Computed values

Ca$_{3}$AsSb (Pmm2, No. 25), +1% biaxial strain in the (001) plane; B3LYP; calculated energy band gap: 1.77 eV
ordered Sn$_{0.5}$Si$_{0.5}$O$_{2}$ (Cmmm, No. 65); LDA; V/N: 9.6 Å^3/atom
orthorhombic perovskite SrZrO$_{3}$ (Pnma, No. 62), -3% uniaxial strain along [010], other dimensions held; PET-OMat-S+D3(BJ) (machine-learned potential); total energy per atom referenced to zero strain: 11.28 meV/atom; uniaxial tensile stress (negative in compression): -9.007 GPa
In$_{2}$NP (Pmc2$_{1}$, No. 26); PBEsol; calculated energy band gap: 0.00 eV
ordered ZnS$_{0.5}$Se$_{0.25}$Te$_{0.25}$ (P3m1, No. 156), +3% uniaxial strain along [0001]; HSE06@PBE; calculated energy band gap: 0.99 eV
CuPt-ordered Ga$_{0.5}$Al$_{0.5}$As, +1.2% biaxial strain in the (0001) plane; HSE06@PBE; calculated direct band gap: 1.103 eV
Ga2AlAs3 (P3m1), +2.4% biaxial strain in the (0001) plane, other dimensions held; HSE06@PBE; calculated energy band gap: 1.06 eV
SnGeSiN$_{4}$ (Pm, No. 6), -3.6% biaxial strain in the (100) plane; PBE (remark: doubtful); reciprocal of the direction-averaged inverse hole effective mass: 2.434 m₀
SnSSe (P6$_{3}$mc, No. 186); LDA; V/N: 23.5 Å^3/atom
ordered SbSBr$_{0.25}$I$_{0.75}$ (Pm, No. 6); PBE+D3(BJ); V/N: 28.2 Å^3/atom
Hf$_{2}$ZrTaO$_{8}$ (Pmm2, No. 25); PBEsol (remark: doubtful); density of states N(E) averaged over approximately E$_{F}$ ± 0.4 eV: 0.294 states/eV per atom
rutile SnO$_{2}$, -3% uniaxial strain along [001], other dimensions held; HSE06@PBE; calculated energy band gap: 3.16 eV [experiment: unstrained SnO2 (rutile, P42/mnm): band gap = 3.54 eV (298 K, direct)]
CdV$_{2}$Se$_{4}$ (Fd$\bar{3}$m, No. 227); MACE-MPA-0 (machine-learned potential); arithmetic mean of the Voigt and Reuss shear moduli: 19.40 GPa; E$_{VRH}$: 53.10 GPa; C11: 87.34 GPa; C12: 57.25 GPa; C44: 23.00 GPa; polycrystalline Poisson's ratio ν (Hill average): 0.368
ScSbO$_{4}$ (I$\bar{4}$, No. 82); SevenNet-l3i5 (machine-learned potential); enthalpy of formation: -2.07 eV per atom
wurtzite ZnS (P6$_{3}$mc, No. 186), -2.4% biaxial strain in the (11-20) plane; PBEsol; calculated direct band gap: 2.023 eV [experiment: unstrained ZnS (2H, P63mc): band gap = 3.91 eV (2 K, gap at Gamma)]
MnCo$_{3}$Ni (R3m, No. 160), at 4 GPa; MEAM (force field); V/N: 11.0 Å^3/atom